Calculated properties

formula, case, method, remark, result
an O vacancy in amorphous Ga-Zn oxide (Ga:Zn = 1:5), "150-atom sample no. 6, Fermi level at the conduction band minimum, against ½O2", r2SCAN meta-GGA, a learned potential made the glass; not checked against measurements, "formation energy of the energetically most favourable site, charge 0 2.86 eV"
interstitial H in amorphous Ga-Zn-O with an Ga/Zn atomic ratio of 1/1, "162-atom cell, configuration 5, Fermi energy at the conduction band edge, ½H2 reference", HSE06 (relaxed in HSE06), a learned potential made the glass; not checked against measurements, "formation energy of the energetically most favourable site, charge +1 -0.29 eV; lowest formation energy over sites at charge -1, considering only hydride configurations at -1 0.16 eV; minimum formation energy across sites in the -1 charge state (O–H configuration with two electrons trapped nearby) -0.17 eV"
interstitial H in amorphous In-Ga-O with an In/Ga atomic ratio of 3/1, "180-atom cell, configuration 4, Fermi energy at the conduction band edge, ½H2 reference", r2SCAN meta-GGA, a learned potential made the glass; not checked against measurements; the trap may ionise in a larger cell, minimum formation energy across sites in the -1 charge state (O–H configuration with two electrons trapped nearby) 0.75 eV
oxygen vacancy in amorphous In–Ga–O (In:Ga = 2:1), "180-atom cell, configuration 5, Fermi energy at the conduction band edge, ½O2 reference", HISS, a learned potential made the glass; not checked against measurements; corrected for the glass's own relaxation, "formation energy of the energetically most favourable site, charge +2 2.10 eV"
H_i in amorphous InGaZnO4 with a low mass density of 5.24 g/cm³, "168-atom cell, configuration 6, Fermi energy at the conduction band edge, ½H2 reference", HSE06 hybrid DFT, a learned potential made the glass; not checked against measurements; corrected for the glass's own relaxation, "formation energy of the energetically most favourable site, charge +1 -0.85 eV"
interstitial H in amorphous In-Zn-O with an In/Zn atomic ratio of 1/1, "162-atom cell, configuration 7, Fermi energy at the conduction band edge, ½H2 reference", HISS, a learned potential made the glass; not checked against measurements; includes a lasting rearrangement of the glass, minimum formation energy across sites in the -1 charge state (O–H configuration with two electrons trapped nearby) 0.24 eV
vacant O site in amorphous In–Ga–Zn oxide (In:Ga:Zn = 3:1:2), "168-atom cell, configuration 2, Fermi energy at the conduction band edge, ½O2 reference", HISS, a learned potential made the glass; not checked against measurements, "formation energy of the energetically most favourable site, charge +2 2.84 eV; formation energy of the energetically most favourable site, charge 0 2.52 eV"
a-In-Ga-Zn-O (In:Ga:Zn = 3:1:1) containing an H_i defect, "168-atom cell, configuration 1, Fermi energy at the conduction band edge, ½H2 reference", HISS, a learned potential made the glass; not checked against measurements; includes a lasting rearrangement of the glass, minimum formation energy across sites in the -1 charge state (O–H configuration with two electrons trapped nearby) -0.46 eV
interstitial H in amorphous In-Zn oxide (In:Zn = 1:3), "153-atom sample no. 6, Fermi level at the conduction band minimum, against ½H2", HISS, a learned potential made the glass; not checked against measurements, "formation energy of the energetically most favourable site, charge +1 -0.96 eV; lowest formation energy over sites at charge -1, considering only hydride configurations at -1 0.74 eV"
a-In-Ga-Zn-O (In:Ga:Zn = 3:2:1) containing an H_i defect, "174-atom cell, configuration 3, Fermi energy at the conduction band edge, ½H2 reference", HISS, a learned potential made the glass; not checked against measurements; includes a lasting rearrangement of the glass, minimum formation energy across sites in the -1 charge state (O–H configuration with two electrons trapped nearby) 0.53 eV
a-In-Ga-Zn-O (In:Ga:Zn = 5:1:3) containing an H_i defect, "168-atom cell, configuration 1, Fermi energy at the conduction band edge, ½H2 reference", r2SCAN meta-GGA, a learned potential made the glass; not checked against measurements, "formation energy of the energetically most favourable site, charge +1 -1.47 eV; lowest formation energy over sites at charge -1, considering only hydride configurations at -1 0.57 eV; minimum formation energy across sites in the -1 charge state (O–H configuration with two electrons trapped nearby) 0.71 eV"
a-In-Ga-Zn-O (In:Ga:Zn = 1:2:1) containing an H_i defect, "sample-averaged, EF = CBM, ½H2 reference", HSE06 (relaxed in HSE06), a learned potential made the glass; not checked against measurements, "formation energy of the energetically most favourable site, charge +1 -0.84 eV; lowest formation energy over sites at charge -1, considering only hydride configurations at -1 0.39 eV"
vacant O site in amorphous In–Ga–Zn oxide (In:Ga:Zn = 1:3:6), "154-atom cell, configuration 3, Fermi energy at the conduction band edge, ½O2 reference", HSE06 (relaxed in HSE06), a learned potential made the glass; not checked against measurements, "formation energy of the energetically most favourable site, charge +2 3.16 eV; formation energy of the energetically most favourable site, charge 0 2.74 eV"
interstitial H in amorphous In-Ga oxide (In:Ga = 1:1), "180-atom sample no. 5, Fermi level at the conduction band minimum, against ½H2", HSE06 (relaxed in HSE06), a learned potential made the glass; not checked against measurements, "formation energy of the energetically most favourable site, charge +1 -1.09 eV; lowest formation energy over sites at charge -1, considering only hydride configurations at -1 0.82 eV"
oxygen vacancy in amorphous In–Ga–O (In:Ga = 1:2), "180-atom cell, configuration 3, Fermi energy at the conduction band edge, ½O2 reference", r2SCAN meta-GGA, a learned potential made the glass; not checked against measurements, "formation energy of the energetically most favourable site, charge +2 2.35 eV; formation energy of the energetically most favourable site, charge 0 3.04 eV"
an O vacancy in amorphous In-Zn oxide (In:Zn = 1:2), "156-atom sample no. 7, Fermi level at the conduction band minimum, against ½O2", HISS, a learned potential made the glass; not checked against measurements; corrected for the glass's own relaxation, "formation energy of the energetically most favourable site, charge +2 2.24 eV; formation energy of the energetically most favourable site, charge 0 3.03 eV"
a-In-Ga-Zn-O (In:Ga:Zn = 1:1:2) containing an H_i defect, "162-atom cell, configuration 5, Fermi energy at the conduction band edge, ½H2 reference", DD-PBE0, a learned potential made the glass; not checked against measurements, "formation energy of the energetically most favourable site, charge +1 -0.58 eV; lowest formation energy over sites at charge -1, considering only hydride configurations at -1 0.38 eV"
vacant O site in amorphous In–Ga–Zn oxide (In:Ga:Zn = 4:2:3), "168-atom cell, configuration 3, Fermi energy at the conduction band edge, ½O2 reference", DD-PBE0, a learned potential made the glass; not checked against measurements; corrected for the glass's own relaxation, "formation energy of the energetically most favourable site, charge +2 2.39 eV"
interstitial H in amorphous In-Zn-O with an In/Zn atomic ratio of 5/1, "174-atom cell, configuration 3, Fermi energy at the conduction band edge, ½H2 reference", HISS, a learned potential made the glass; not checked against measurements; includes a lasting rearrangement of the glass, minimum formation energy across sites in the -1 charge state (O–H configuration with two electrons trapped nearby) -1.12 eV
interstitial H in amorphous Ga-Zn-O with an Ga/Zn atomic ratio of 1/2, "156-atom cell, configuration 6, Fermi energy at the conduction band edge, ½H2 reference", HSE06 hybrid DFT, a learned potential made the glass; not checked against measurements, "formation energy of the energetically most favourable site, charge +1 -0.55 eV; lowest formation energy over sites at charge -1, considering only hydride configurations at -1 -0.18 eV"
oxygen vacancy in amorphous Ga2O3, "180-atom cell, configuration 6, Fermi energy at the conduction band edge, ½O2 reference", HISS, a learned potential made the glass; not checked against measurements, "formation energy of the energetically most favourable site, charge 0 3.36 eV"
oxygen vacancy in amorphous In2O3, "180-atom cell, configuration 4, Fermi energy at the conduction band edge, ½O2 reference", HSE06 (relaxed in HSE06), a learned potential made the glass; not checked against measurements, "formation energy of the energetically most favourable site, charge +2 1.12 eV"
interstitial H in amorphous In-Ga-O with an In/Ga atomic ratio of 1/5, "180-atom cell, configuration 6, Fermi energy at the conduction band edge, ½H2 reference", DD-PBE0, a learned potential made the glass; not checked against measurements; includes a lasting rearrangement of the glass, minimum formation energy across sites in the -1 charge state (O–H configuration with two electrons trapped nearby) -0.39 eV
interstitial H in amorphous Ga-Zn-O with an Ga/Zn atomic ratio of 2/1, "sample-averaged, EF = CBM, ½H2 reference", HISS, a learned potential made the glass; not checked against measurements, "formation energy of the energetically most favourable site, charge +1 -0.07 eV; lowest formation energy over sites at charge -1, considering only hydride configurations at -1 -0.34 eV"
vacant O site in amorphous In–Ga–Zn oxide (In:Ga:Zn = 5:1:6), "162-atom cell, configuration 5, Fermi energy at the conduction band edge, ½O2 reference", HSE06 hybrid DFT, a learned potential made the glass; not checked against measurements, "formation energy of the energetically most favourable site, charge +2 2.00 eV; formation energy of the energetically most favourable site, charge 0 2.70 eV"
oxygen vacancy in amorphous In–Zn–O (In:Zn = 2:1), "168-atom cell, configuration 5, Fermi energy at the conduction band edge, ½O2 reference", HSE06 hybrid DFT, a learned potential made the glass; not checked against measurements; corrected for the glass's own relaxation, "formation energy of the energetically most favourable site, charge +2 1.27 eV"
a-In-Ga-Zn-O (In:Ga:Zn = 1:3:2) containing an H_i defect, "168-atom cell, configuration 7, Fermi energy at the conduction band edge, ½H2 reference", DD-PBE0, a learned potential made the glass; not checked against measurements, "formation energy of the energetically most favourable site, charge +1 0.00 eV; lowest formation energy over sites at charge -1, considering only hydride configurations at -1 -0.22 eV; minimum formation energy across sites in the -1 charge state (O–H configuration with two electrons trapped nearby) -0.62 eV"
a-In-Ga-Zn-O (In:Ga:Zn = 2:1:2) containing an H_i defect, "161-atom cell, configuration 5, Fermi energy at the conduction band edge, ½H2 reference", HISS, a learned potential made the glass; not checked against measurements; the trap may ionise in a larger cell; includes a lasting rearrangement of the glass, minimum formation energy across sites in the -1 charge state (O–H configuration with two electrons trapped nearby) 0.26 eV
a-In-Ga-Zn-O (In:Ga:Zn = 10:1:1) containing an H_i defect, "177-atom cell, configuration 4, Fermi energy at the conduction band edge, ½H2 reference", HSE06 (relaxed in HSE06), a learned potential made the glass; not checked against measurements, "formation energy of the energetically most favourable site, charge +1 -1.49 eV; lowest formation energy over sites at charge -1, considering only hydride configurations at -1 0.65 eV; minimum formation energy across sites in the -1 charge state (O–H configuration with two electrons trapped nearby) 0.21 eV"
a-In-Ga-Zn-O (In:Ga:Zn = 1:4:1) containing an H_i defect, "sample-averaged, EF = CBM, ½H2 reference", HSE06 hybrid DFT, a learned potential made the glass; not checked against measurements, "formation energy of the energetically most favourable site, charge +1 -0.69 eV; lowest formation energy over sites at charge -1, considering only hydride configurations at -1 0.29 eV"
vacant O site in amorphous In–Ga–Zn oxide (In:Ga:Zn = 2:1:1), "171-atom cell, configuration 3, Fermi energy at the conduction band edge, ½O2 reference", HSE06 hybrid DFT, a learned potential made the glass; not checked against measurements, "formation energy of the energetically most favourable site, charge +2 1.74 eV; formation energy of the energetically most favourable site, charge 0 2.40 eV"
oxygen vacancy in amorphous Ga–Zn–O (Ga:Zn = 5:1), "174-atom cell, configuration 8, Fermi energy at the conduction band edge, ½O2 reference", HISS, a learned potential made the glass; not checked against measurements, "formation energy of the energetically most favourable site, charge +2 4.36 eV; formation energy of the energetically most favourable site, charge 0 3.23 eV"